Computed values

compound & space group & system & method & remark & result \\
\hline
InGaSeTe & - & nanosheet, bilayer, 180° twist, Se on top of In & LDA & doubtful & electron affinity 4.68 eV \\
TaWCN & P3m1, #156 & 3/3 superlattice & LDA & - & density 12.99 g/cm³; mean distance to the nearest neighbour 1.974 Å; lattice constant a 3.104 Å; lattice constant c 17.96 Å; mean distance from N to its 4 nearest neighbours 2.046 Å; mean distance from C to its 4 nearest neighbours 2.034 Å \\